Calculated properties

[r²SCAN] HfGe (space group Fm-3m), neutral Ge vacancy, 32-atom cell, Ge-rich: energy of formation = 2.7 eV
[HSE] tetragonal BaAuIn2Ge (space group I4mm, no. 107), neutral missing In atom, 25 atoms per supercell: electronic DOS in a window of about ±0.4 eV centered on the Fermi energy = 0.289 states/eV per atom
[DFT-LDA] Ta2Co3Cu3 (space group Cm): electronic DOS in a window of about ±0.2 eV centered on the Fermi energy = 0.471 states/eV per atom
[MS0] Re2SSe3 (space group P-1), sheet, 1 layer: IP = 5.4 eV
[GGA-PBEsol] MnNi3Ga (space group C2/c): bulk modulus B0 = 189 GPa
[r²SCAN] monoclinic Ba2Zn2Al (space group C2/m, no. 12): heat of formation = -0.2 eV/atom
[r²SCAN] rhombohedral Mg3ZrCu4 (space group R-3m, no. 166): a-axis length = 4.453 Å, c-axis length = 22.00 Å, ρ_calc = 5.514 g/cm3, mean nearest-neighbour (NN) spacing = 2.717 Å, minimum distance between any two atoms = 2.703 Å
[r2SCAN+SOC] cubic IrPt3 (space group Pm-3m, no. 221), neutral Ir-on-Pt antisite, 32 atoms per supercell: electronic DOS in a window of about ±0.4 eV centered on the Fermi energy = 1.303 states/eV per atom
[HSE06+D3] orthorhombic Sn2ZnO3 (space group Pmmn, no. 59): computed bandgap = 1.6 eV
[DFT-LDA] orthorhombic ZrSe5 (space group Cmcm, no. 63), 2D sheet, 1 ML: computed bandgap = 0.0 eV
[r²SCAN] orthorhombic Ga5NAs4 (space group Imm2, no. 44): electronic DOS in a window of about ±0.2 eV centered on the Fermi energy = 0.013 states/eV per atom
[N12] hexagonal CoWP2 (space group P6_3/mmc, no. 194), (11-20)-oriented surface, 6.5-Å-thick slab (remark: doubtful): electronic DOS in a window of about ±0.2 eV centered on the Fermi energy = 0.768 states/eV per atom